DFT-LDA predicts that ZrSc2Pt3Pd3In3 (Imm2) (remark: doubtful: it includes the strain energy of another functional's geometry) has an energy relative to the composition-weighted average of ScPtPdIn and ZrPtPdIn in their F-43m forms of -0.417 meV per atom.